Computed values

P-site Sb (Sb_P) (site 6 of 6) in monoclinic In₇P₆As in Cm (8.33% Sb) was studied in HSE, where its theoretical widest gap in the density of states around E_F equals 1.030 eV and its theoretical E_LUMO − E_HOMO equals 1.030 eV.